Computed values

Cl_i in a-Ga2O3, at a site where it rests at charge -1 as a chloride ion, with Cl bonded to Ga at 2.30 Å, Ga at 2.56 Å, Fermi level at the conduction band minimum, against ½Cl2; r2SCAN (remark: a learned potential made the glass; not checked against measurements; one site in one model); formation energy (charge -1) -0.87 eV
atomic B adsorbate/NiAl(110) (mixed Al/Ni termination); r2SCAN+rVV10//rev-vdW-DF2 (remark: the same calculation in rev-vdW-DF2 missed its lab check); formation energy (against BH3(g) and H2(g)) -0.46 eV
CH3O adsorbed on Si-terminated ZrSi2(021) (axes c < a < b); rev-vdW-DF2 (remark: this method missed its lab check); formation energy (against CH4(g), H2O(g) and H2(g)) -0.50 eV
O at an interstitial site in amorphous Ga-Zn oxide (Ga:Zn = 1:5 at. ratio), at a site where it rests at charge 0 as a peroxide ion, with O bonded to Zn at 1.94 Å, Zn at 2.00 Å, and O bonded to Zn at 1.96 Å, Zn at 1.97 Å, Fermi level at the conduction band minimum, against ½O2; DD-PBE0 (remark: a learned potential made the glass; not checked against measurements, and a related check on crystals missed; one site in one model); formation energy (charge 0) 0.71 eV; formation energy (charge -2) -2.48 eV
CH2CN(CH2)CH2 adsorbed on Si-terminated NiSi2(111); r2SCAN+rVV10//rev-vdW-DF2 (remark: the same calculation in rev-vdW-DF2 missed its lab check); formation energy (against CH4(g), NH3(g) and H2(g)) 4.89 eV
cyclic adsorbate cyclo[C(CC)CHCH(O)CHCHCH] on a Mo(111) slab; RPBE//rev-vdW-DF2 (remark: the same calculation in rev-vdW-DF2 missed its lab check); formation energy (against CH4(g), H2O(g) and H2(g)) 9.63 eV
Co(CO) adsorbate on the Co/Si-terminated CoSi2(110) facet; r2SCAN+rVV10//rev-vdW-DF2 (remark: the same calculation in rev-vdW-DF2 missed its lab check); formation energy (against Co(s), CH4(g), H2O(g) and H2(g)) 0.25 eV
interstitial hydrogen near the interface between amorphous HfO2 and the underlying amorphous SiO2, 0.4 Å into the amorphous SiO2 from interface 2, bonded to 1 O at charge +1, bonded to 1 Si at charge -1, Fermi level at the VBM of amorphous HfO2, against H2 molecules; HSE06 (remark: one site in one model; not converged with the cell's size; its depth differs with its charge; not checked against measurements); formation energy (charge -1) 4.05 eV
F_O in amorphous In-Ga-Zn-O (In:Ga:Zn = 3:1:2), at an O site originally bonded to Ga at 1.80 Å, In at 2.07 Å, In at 2.24 Å, Fermi level at the conduction band minimum, against ½F2 and ½O2; HSE06 (relaxed in HSE06) (remark: a learned potential made the glass; not checked against measurements; one site in one model); formation energy (charge +1) -1.22 eV
N dopant at the O site of amorphous In-Zn-O with cation ratio In:Zn = 1:3, at an O site originally bonded to Zn at 1.92 Å, Zn at 2.15 Å, In at 2.17 Å, In at 2.43 Å, Fermi level at the conduction band minimum, against ½N2 and ½O2; HSE06 (remark: a learned potential made the glass; not checked against measurements, and a related check on crystals missed; one site in one model); formation energy (charge +1) 5.43 eV
SiH3/NiSi(111) (Ni/Si termination, acac precoverage 1.9 × 10¹⁴ cm⁻²), 1.54 nm² cell, acac: acetylacetonate; optB88-vdW//rev-vdW-DF2 (remark: the same calculation in rev-vdW-DF2 missed its lab check on clean surfaces); formation energy (against SiH4(g) and H2(g)) -0.78 eV
Cl_O in amorphous In-Ga-Zn-O (In:Ga:Zn = 4:2:3), at an O site originally bonded to Ga at 1.89 Å, Ga at 1.92 Å, In at 2.29 Å, In at 2.30 Å, Fermi level at the conduction band minimum, against ½Cl2 and ½O2; DD-PBE0 (remark: a learned potential made the glass; not checked against measurements; one site in one model; includes a lasting rearrangement of the glass); formation energy (charge -1) 4.18 eV